First-principles data

bare anatase TiO2(101), ligand transfer O* + MoF6 → O-MoF5* + F*, which hands F to a top Ti atom (originally bonded to 5 O), 1.55 nm² cell
functional: r²SCAN+rVV10
equilibrium length of the newly formed F-Ti bond in the optimized product structure: 1.78 angstrom
equilibrium length of the newly formed Mo-O bond in the optimized product structure: 1.73 angstrom